PBEsol run on Ca3Bi2Sb (P63/mcm), Ti substituting for Ca, 16.7% Ti (remark: doubtful) finished: net spin moment of the cell = 0.499 μB, largest spin moment on one atom = 0.383 μB
PBEsol run on rock-salt magnesium selenide (Fm-3m, cubic), point defect Si_Se, 1/27 substitution finished: net spin moment of the cell = 2 μB, largest spin moment on one atom = 0.736 μB
vdW-DF2 run on monoclinic Zn2Cd4S5Te (Cm, monoclinic), point defect V_Cd× (site 2 of 4), simulation box of 24 atoms (remark: doubtful: the moment doesn't fit the electron count, so bands are partly filled on this k-mesh) finished: net spin moment of the cell = 0.850 μB, largest spin moment on one atom = 0.123 μB
PBEsol run on monoclinic Al2In6P5Sb3 (Pm, monoclinic), point defect V_In× (site 6 of 6), simulation box of 32 atoms (remark: doubtful: the moment doesn't fit the electron count, so bands are partly filled on this k-mesh) finished: net spin moment of the cell = 0.771 μB, largest spin moment on one atom = 0.123 μB